Crystal  Symmetry  Case  Method  Result
YSc$_2$RhAl$_3$Si$_2$  Amm2  neutral vacant silicon site, 36-atom cell, from the pure elements  DFT (r2SCAN)  ΔE$_f$ 2.61 eV
FeCo$_5$Al$_6$(010) slab  Cmmm  12.0 Å film  hybrid DFT (HSE06)  electron work function 4.67 eV
TiIr2Cu  P4/mmm  neutral Ti vacancy, 32-atom cell, from the pure elements  DFT (r2SCAN)  ΔE$_f$ 4.69 eV
anti-rutile dititanium nitride  -  -  r²SCAN+SOC  D(E) averaged from about 0.4 eV below to about 0.4 eV above E$_F$ 0.469 states/eV per atom
YRuIn$_3$  Pm-3m  neutral indium interstitial, 30-atom cell  r²SCAN+SOC  D(E) averaged from about 0.4 eV below to about 0.4 eV above E$_F$ 0.364 states/eV per atom
Ta$_2$W$_3$Si$_{10}$  C2/m  -  PET-OMat-S (machine-learned potential)  B$_0$ 200 GPa
Ta$_3$Au$_2$  I4/mmm  -  DFT (r2SCAN)  B$_0$ 211 GPa
Ge$_4$C  -  (11-20) thin film, about 7 Å thick ({110} on the underlying cubic axes)  DFT (PBEsol)  D(E) averaged from about 0.2 eV below to about 0.2 eV above E$_F$ 0.348 states/eV per atom